Task: estimate the DFT (r2SCAN) result for Ba<sub>2</sub>GaRhSe<sub>5</sub> in P-1.
Answer: average volume per atom 28 A^3/atom